First-principles data

- SrCaPd2P2 [Pmm2, no. 25]: DFT (PBEsol) (remark: doubtful: the cell and its end members may not have kept one structure) E_mix (ref. CaPdP and SrPdP, both Pmc21) 11.38 meV atom⁻¹